the reaction OH* → H* + O* on Mo(110) precovered with 10.7 O per nm², 1.12 nm² cell; rev-vdW-DF2 (remark: the layer has a lower arrangement that the search missed); O-H distance in the transition state (breaking bond): 1.28 Å; magnitude of the transition state's imaginary frequency (rigid slab): 1480 cm-1; net Bader charge on the adsorbate in the transition state: -0.81 e; zero-point correction to the forward barrier: -0.17 eV